{"formula": "triclinic C20H11F2NO2", "sg": "P-1", "xc": "r²SCAN+rVV10 shifted to the HSE06 gap", "long-wavelength refractive index": 1.91, "ε∞": 3.67, "index of refraction at 589 nm": 2.04, "long-wavelength refractive-index anisotropy": 0.670, "Δn at 589 nm": 0.833, "reciprocal dispersive power": 6.7}
{"formula": "monoclinic K2DyTmS4", "sg": "P2/m", "xc": "r²SCAN+rVV10 shifted to the HSE06 gap", "long-wavelength refractive index": 2.16, "ε∞": 4.66, "index of refraction at 589 nm": 2.25, "long-wavelength refractive-index anisotropy": 0.100, "Δn at 589 nm": 0.126, "reciprocal dispersive power": 16}
{"formula": "monoclinic Ag2SeO3", "sg": "P2_1/c", "xc": "r²SCAN shifted to the HSE06 gap", "long-wavelength refractive index": 2.09, "ε∞": 4.38, "index of refraction at 589 nm": 2.16, "long-wavelength refractive-index anisotropy": 0.082, "Δn at 589 nm": 0.085, "reciprocal dispersive power": 23}
{"formula": "Tl2Mn2VSe4", "sg": "C2/m", "xc": "r²SCAN shifted to the HSE06 gap", "long-wavelength refractive index": 2.79, "ε∞": 7.79, "index of refraction at 589 nm": 3.12, "long-wavelength refractive-index anisotropy": 0.056, "Δn at 589 nm": 0.051, "E_onset (direct absorption, α = 1/μm) [eV]": 2.27}
{"formula": "monoclinic Li2In2GeS6", "sg": "Cc", "xc": "r²SCAN shifted to the HSE06 gap", "long-wavelength refractive index": 2.22, "ε∞": 4.91, "index of refraction at 589 nm": 2.31, "long-wavelength refractive-index anisotropy": 0.042, "Δn at 589 nm": 0.051, "reciprocal dispersive power": 17}
{"formula": "trigonal Hf2TeSe3", "sg": "P-3m1", "xc": "r²SCAN+rVV10 shifted to the HSE06 gap", "long-wavelength refractive index": 3.41, "ε∞": 11.6, "index of refraction at 589 nm": 4.11, "long-wavelength refractive-index anisotropy": 0.694, "Δn at 589 nm": 1.254, "E_onset (direct absorption, α = 1/μm) [eV]": 0.73}
{"formula": "monoclinic Sr2(CN2)I2", "sg": "C2/m", "xc": "r²SCAN+rVV10 shifted to the HSE06 gap", "long-wavelength refractive index": 1.88, "ε∞": 3.54, "index of refraction at 589 nm": 1.93, "long-wavelength refractive-index anisotropy": 0.209, "Δn at 589 nm": 0.228, "reciprocal dispersive power": 28}
{"formula": "tetragonal Mg2RhH5", "sg": "P4/nmm", "xc": "r²SCAN shifted to the HSE06 gap", "long-wavelength refractive index": 2.54, "ε∞": 6.45, "index of refraction at 589 nm": 2.85, "long-wavelength refractive-index anisotropy": 0.290, "Δn at 589 nm": 0.581, "E_onset (direct absorption, α = 1/μm) [eV]": 2.52}
{"formula": "tetragonal Tl2BaSnSe4", "sg": "I-42m", "xc": "r²SCAN+rVV10 shifted to the HSE06 gap", "long-wavelength refractive index": 2.84, "ε∞": 8.08, "index of refraction at 589 nm": 3.34, "long-wavelength refractive-index anisotropy": 0.132, "Δn at 589 nm": 0.363, "E_onset (direct absorption, α = 1/μm) [eV]": 2.20}
{"formula": "TlSrInF6", "sg": "Imma", "xc": "r²SCAN shifted to the HSE06 gap", "long-wavelength refractive index": 1.57, "ε∞": 2.45, "index of refraction at 589 nm": 1.58, "long-wavelength refractive-index anisotropy": 0.023, "Δn at 589 nm": 0.024, "reciprocal dispersive power": 46}
{"formula": "NiPtCl6", "sg": "P-31c", "xc": "r²SCAN+U+rVV10 shifted to the HSE06 gap", "long-wavelength refractive index": 2.15, "ε∞": 4.64, "index of refraction at 589 nm": 2.27, "long-wavelength refractive-index anisotropy": 0.066, "Δn at 589 nm": 0.080, "reciprocal dispersive power": 12}
{"formula": "monoclinic NdHo3S6", "sg": "P2_1/m", "xc": "r²SCAN shifted to the HSE06 gap", "long-wavelength refractive index": 2.50, "ε∞": 6.24, "index of refraction at 589 nm": 2.67, "long-wavelength refractive-index anisotropy": 0.025, "Δn at 589 nm": 0.037, "E_onset (direct absorption, α = 1/μm) [eV]": 2.47}
{"formula": "YAuSe2", "sg": "Pc", "xc": "r²SCAN shifted to the HSE06 gap", "long-wavelength refractive index": 3.46, "ε∞": 12.0, "index of refraction at 589 nm": 4.25, "long-wavelength refractive-index anisotropy": 0.800, "Δn at 589 nm": 1.105, "E_onset (direct absorption, α = 1/μm) [eV]": 1.61}
{"formula": "trigonal RbNpCl6", "sg": "P-31c", "xc": "r²SCAN+rVV10 shifted to the HSE06 gap", "long-wavelength refractive index": 1.79, "ε∞": 3.21, "index of refraction at 589 nm": 1.86, "long-wavelength refractive-index anisotropy": 0.023, "Δn at 589 nm": 0.033, "E_onset (direct absorption, α = 1/μm) [eV]": 2.76}
{"formula": "tetragonal HfZr2Ni4Bi2Sb2", "sg": "I-42m", "xc": "r²SCAN shifted to the HSE06 gap", "long-wavelength refractive index": 4.24, "ε∞": 18.0, "index of refraction at 589 nm": 5.27, "long-wavelength refractive-index anisotropy": 0.076, "Δn at 589 nm": 0.202, "E_onset (direct absorption, α = 1/μm) [eV]": 1.35}
{"formula": "monoclinic TlMgTiBr6", "sg": "Cc", "xc": "r²SCAN+U+rVV10 shifted to the HSE06 gap", "long-wavelength refractive index": 1.95, "ε∞": 3.81, "index of refraction at 589 nm": 2.03, "long-wavelength refractive-index anisotropy": 0.021, "Δn at 589 nm": 0.029, "E_onset (direct absorption, α = 1/μm) [eV]": 2.71}
{"formula": "tetragonal KTl(HF2)2", "sg": "I422", "xc": "r²SCAN shifted to the HSE06 gap+SOC", "long-wavelength refractive index": 1.58, "ε∞": 2.51, "index of refraction at 589 nm": 1.61, "long-wavelength refractive-index anisotropy": 0.008, "Δn at 589 nm": 0.007, "reciprocal dispersive power": 38}
{"formula": "rhombohedral SrCa2V2O8", "sg": "R-3m", "xc": "r²SCAN shifted to the HSE06 gap", "long-wavelength refractive index": 1.99, "ε∞": 3.94, "index of refraction at 589 nm": 2.03, "long-wavelength refractive-index anisotropy": 0.027, "Δn at 589 nm": 0.029, "reciprocal dispersive power": 30}
{"formula": "Na2PbOsO6", "sg": "C2/m", "xc": "r²SCAN shifted to the HSE06 gap", "long-wavelength refractive index": 3.75, "ε∞": 14.1, "index of refraction at 589 nm": 2.13, "long-wavelength refractive-index anisotropy": 0.294, "Δn at 589 nm": 0.518, "E_onset (direct absorption, α = 1/μm) [eV]": 0.68}
{"formula": "triclinic P2TeO7", "sg": "P-1", "xc": "r²SCAN shifted to the HSE06 gap", "long-wavelength refractive index": 1.76, "ε∞": 3.11, "index of refraction at 589 nm": 1.79, "long-wavelength refractive-index anisotropy": 0.129, "Δn at 589 nm": 0.140, "reciprocal dispersive power": 39}
{"formula": "rhombohedral Cu3NbTe3S", "sg": "R3m", "xc": "r²SCAN+rVV10 shifted to the HSE06 gap", "long-wavelength refractive index": 3.02, "ε∞": 9.11, "index of refraction at 589 nm": 3.66, "long-wavelength refractive-index anisotropy": 0.165, "Δn at 589 nm": 0.269, "E_onset (direct absorption, α = 1/μm) [eV]": 2.25}
{"formula": "rhombohedral CeCu2Cl6", "sg": "R3", "xc": "r²SCAN+rVV10 shifted to the HSE06 gap", "long-wavelength refractive index": 2.28, "ε∞": 5.20, "index of refraction at 589 nm": 2.93, "long-wavelength refractive-index anisotropy": 0.342, "Δn at 589 nm": 0.152, "E_onset (direct absorption, α = 1/μm) [eV]": 1.81}
{"formula": "hexagonal Ca2NAt", "sg": "P6_3/mmc", "xc": "r²SCAN shifted to the HSE06 gap+SOC", "long-wavelength refractive index": 2.41, "ε∞": 5.81, "index of refraction at 589 nm": 2.60, "long-wavelength refractive-index anisotropy": 0.072, "Δn at 589 nm": 0.106, "E_onset (direct absorption, α = 1/μm) [eV]": 2.78}
{"formula": "monoclinic C5H4AgF3N2O3S", "sg": "C2/c", "xc": "r²SCAN+rVV10 shifted to the HSE06 gap", "long-wavelength refractive index": 1.67, "ε∞": 2.79, "index of refraction at 589 nm": 1.70, "long-wavelength refractive-index anisotropy": 0.174, "Δn at 589 nm": 0.194, "reciprocal dispersive power": 30}